Calculated properties

Cu1 Rh1 Zn4 in I4/mmm / MACE-MPA-0 (machine-learned potential) / modulus of rigidity (Hill average): 37.81 GPa / Young's modulus (Voigt–Reuss–Hill average): 99.45 GPa / νH: 0.315
tialite (aluminum titanate) / r2SCAN+D3(BJ) / formation energy per atom: -3.32 eV atom⁻¹; vs lab value: formation enthalpy = -2607.1 kJ/mol (rhomb, 298 K)
C1 N3 Ta2 V2 in Pm / LAK / calculated energy gap: 0.00 eV
N6 Ta5 W1 in P-6 / DFT (r2SCAN) / formation energy per atom: -1.13 eV atom⁻¹
Ag1 In2 Na1 S4 in I-4, with the lattice vectors of NaAgGa2S4 / r2SCAN+rVV10 / calculated smallest valence-to-conduction band gap at the same k-point: 1.818 eV
Ni1 Pd1 V4 in Cmmm, biaxial ε∥ = -3%, (001) plane / DFT (r2SCAN) (remark: without LO-TO splitting) / highest Γ-point phonon frequency: 329 cm^-1
Mo6 Nb1 Ti1 in P4/mmm / DFT-PBEsol / B0: 247 GPa
ordered CsYMg0.5Cd0.5Se3 in Amm2 / DFT-PBEsol / B0: 24 GPa
Al1 As1 Ga2 Sb2 in P3m1, under uniaxial strain of +1.5% in the [0001] direction / DFT-PBEsol / DOS near EF (about ±0.2 eV): 0.035 states/eV per atom / energy difference ΔE with respect to the unstrained lattice: 1.896 meV per atom / uniaxial tensile stress (negative in compression): 1.514 GPa
Br2 Cl4 S1 Tl2 in I4/mmm / hybrid DFT (HSE06) / mean atomic volume: 28.9 Å³ per atom
K1 S2 Y1 in R-3m, biaxial ε∥ = +2%, (11-20) plane / WC (remark: without LO-TO splitting) / highest Γ-point phonon frequency: 267 cm^-1
ordered Ba0.25Sr0.75S in Cmmm / r2SCAN+D4 / average electronic part of the relative permittivity: 4.316 / static refractive index n(0) averaged over directions: 2.077